First-principles data

α-quartz SiO2 (P3221), (10-10) surface, 11.4 Å film by DFT (PBEsol) (remark: doubtful: the cell's symmetry or starting geometry may have kept it from a lower structure) => valence band maximum below the vacuum level 7.41 eV [expt.: SiO2 (amorphous): ionisation energy = 9.4 eV]